Calculated properties

formula	space group	method	remark	density of states within about 0.2 eV of the Fermi level [states/eV per atom]
CdMnSb2	P4/nmm	PBE+D2	doubtful	0.480